Calculated properties

- PbSiGe2 (Pmn21), (100) surface plane, slab thickness = 10.5 Å: PET-OMAD-S (machine-learned potential) γ_surf 0.8 J/m^2
- NbTa3N4O4 (Cm), carbon atom occupying a nitrogen lattice site (C_{N}) (next to 1 Nb and 1 Ta), 8.33% C substitution: r²SCAN unit-cell edge length a 13.11 Å, b 3.860 Å, c-axis lattice parameter 6.748 Å, ⟨d⟩ from the doped site to its 2 NNs 1.996 Å, lattice volume change on a per-atom basis 0.658 %
- CuAl (P21/m), neutral aluminum antisite on the copper site (Al_{Cu}) (12-fold site), supercell of 32 atoms: GGA-PBEsol D(E) averaged from about 0.4 eV below to about 0.4 eV above EF 0.245 states/eV per atom
- TiGeO4 (Cmmm), (010) surface plane, slab thickness = 6.4 Å: GGA-PBEsol electron affinity (EA) 6.1 eV
- BiSbS3, neutral Sb-on-S antisite (next to 1 Bi and 2 Sb) in a sheet, 20-atom cell: HSE (remark: doubtful) ionization potential 6.2 eV
- Heusler TiRu2Al (Fm-3m), Li substituting for Ru, 1 in 16: GGA-PBEsol (remark: doubtful) D(E) averaged from about 0.4 eV below to about 0.4 eV above EF 0.632 states/eV per atom
- Ti3CoPd2Ge3 (Amm2), (010) surface, 5.7 Å film: GGA-PBE calculated bandgap energy 0.0 eV
- Fe3CoB4 (Amm2), neutral B vacancy (site 1 of 3), 24-atom cell: GGA-PBEsol D(E) averaged from about 0.4 eV below to about 0.4 eV above EF 0.732 states/eV per atom, spin polarization near EF -43.65 %, net spin magnetic moment per cell 11.67 μ_B, maximum local spin moment 1.908 μ_B
- trigonal platinum dibismuthide (P31m): GGA-PBEsol D(E) averaged from about 0.4 eV below to about 0.4 eV above EF 0.414 states/eV per atom
- hafnium(IV) sulfide (HfS2), antimony atom occupying a sulfur lattice site (Sb_{S}) in a sheet, 12.5% Sb substitution: LDA (remark: doubtful) calculated width of the largest electronic gap close to EF 0.371 eV
- distrontium copper trioxide (Sr2CuO3) (Immm), (010) surface plane, slab thickness = 6.0 Å: MACE-MPA-0 (machine-learned potential) γ_surf 1.0 J/m^2
- manganese diboride (MnB2) (P6/mmm), molybdenum atom occupying a manganese lattice site (Mo_{Mn}), 1/8 substitution: r²SCAN D(E) averaged from about 0.4 eV below to about 0.4 eV above EF 0.200 states/eV per atom, spin polarization near EF -28.56 %, net spin magnetic moment per cell 0.902 μ_B, maximum local spin moment 3.054 μ_B
- GaAlLu2O6 (R3): GGA-PBEsol ΔHf -3.2 eV per atom
- YScTaNbO8 (P2): r²SCAN ΔHf -3.5 eV per atom
- NbInSi2 (R3m): LDA (remark: doubtful: it includes the strain energy of another functional's geometry) ΔHf 0.1 eV per atom
- CSi3 (P3): LDA (remark: doubtful: it includes the strain energy of another functional's geometry) ΔHf 0.2 eV per atom
- α-plumbous oxide: rev-vdW-DF2 calculated bandgap energy 1.3 eV; vs experimental value: band gap = 1.96 eV (α, direct)
- LaSO (Cmce), (110) surface plane, slab thickness = 8.0 Å: GGA-PBEsol γ_surf 1.0 J/m^2
- ordered Sn0.25Ge0.75 (R3m), (11-20) surface plane, H-capped slab of thickness 8.3 Å: r²SCAN+rVV10 ionization potential 4.6 eV
- In3GaSe2S2 (Pm): PET-OMat-S+D3(BJ) (machine-learned potential) bulk modulus B0 29 GPa
- ordered AlSe0.5S0.5, neutral missing aluminum atom (V_{Al}) (next to 1 Al and 3 Se) in a sheet, supercell of 36 atoms: GGA-PBEsol (remark: doubtful) electron work function 5.5 eV
- SnPbSe3 (P3m1), two-dimensional crystal, 3 layers thick: r²SCAN+rVV10 (remark: doubtful) electron work function 6.0 eV
- wurtzite aluminium arsenide (P63mc), (10-10) surface plane, slab thickness = 6.9 Å: GGA-PBEsol mean nearest-neighbour (NN) spacing 2.411 Å, distance between the top and bottom atomic planes of the slab 5.148 Å, shortest interatomic distance 2.371 Å
- ferroelectric lithium metaniobate (R3c): HSE06@PBE calculated bandgap energy 5.5 eV; vs experimental value: band gap = 4.19 eV (ultraviolet reflectivity)